La2Rh3ZnGe4 [P-4m2], neutral zinc-on-rhodium antisite defect (Zn_Rh) (4-fold site), 30-atom cell, from the pure elements by r2SCAN => formation energy 0.27 eV
Ba2MgCu3As4 [P-4m2], neutral copper monovacancy (V_Cu) (5-fold site), 30-atom cell by HSE06 => density of states within about 0.4 eV of the Fermi level 0.215 states/eV per atom
AlHfNbO6 [P4_2nm], neutral niobium monovacancy (V_Nb), 36-atom cell by PBEsol => net spin moment of the cell 4.946 μB, largest spin moment on one atom 0.890 μB
NbMo3Se6Te2 [P3m1], neutral molybdenum-on-selenium antisite defect (Mo_Se) (site 4 of 6), 36-atom cell by HSE03 (remark: doubtful: the cells may differ in a second way, such as a distortion that only some of them made, so their differences needn't come from the stated change) => density of states within about 0.4 eV of the Fermi level 0.135 states/eV per atom
Ti5In4(110) slab [I4/mmm], 14.3 Å film by HSE06 => density of states within about 0.2 eV of the Fermi level 0.598 states/eV per atom
Au2Al [Pnma], (001) surface, 17.7 Å film by MS-B86bl => density of states within about 0.2 eV of the Fermi level 0.289 states/eV per atom
Ti6Rh7Al16 [Fm-3m], neutral titanium monovacancy (V_Ti), 29-atom cell by r2SCAN => mean outward shift of the defect site's first shell of neighbours 0.010 Å, largest shift of a host atom 0.451 Å
ZrTeSe4 [C2/m] by GLLB-SC => calculated smallest direct gap 1.224 eV
ScPtCu [I4mm], (110) surface, 9.5 Å film by r2SCAN => surface energy 1.25 J/m2
TiVCrMn [F-43m], neutral chromium-on-vanadium antisite defect (Cr_V), 32-atom cell by PBEsol => density of states within about 0.4 eV of the Fermi level 1.125 states/eV per atom
Sc3Ir2In3(10-10) slab [P-62m], 12.8 Å film by PBEsol => work function 3.54 eV
Ca2PbI6 [P-31m] by HSE06+D3(BJ) => calculated widest gap near the Fermi level 4.062 eV, calculated gap between filled and empty levels 4.062 eV